First-principles data

Crystal  Space group  Case  Functional  Remark  Result
diamond cubic Si  -  Sb on a lattice site paired with an interstitial C atom, charge +1, Cs symmetry, local vibrational mode: the highest of 3  RPBE at r2SCAN's lattice  -  harmonic wavenumber (64-site cell, one k-point) 992 cm-1
α-quartz SiO2  P3221  C on Si's site next to interstitial Li, charge -1, atom: C with 2 O at 1.33 to 1.36 Å, part of the defect  PBEsol ΔSCF on r2SCAN geometries  such values missed their lab check  core-level C 1s binding-energy shift (relative to C on Si's site at charge 0) -5.54 eV